Task: estimate the PET-OMAD-S (machine-learned potential) result for rhombohedral C2 Hf1 Si1 in R3m, #160.
Answer: lowest zone-centre optic mode frequency (negative when imaginary) 129.0 cm⁻¹

Q: What does PBEsol give for Ti6GaAl5 in C2/m?
A: The lowest zone-centre optic mode frequency (negative when imaginary) is 99.00 cm⁻¹.

Task: estimate the PET-OMAD-S (machine-learned potential) result for orthorhombic Ga1 In1 S1 Te1 in Pmn21, #31.
Answer: lowest zone-centre optic mode frequency (negative when imaginary) 36.59 cm⁻¹

Task: estimate the PBEsol result for trigonal Al4 Li5 in P-3m1, #164.
Answer: lowest zone-centre optic mode frequency (negative when imaginary) 116.2 cm⁻¹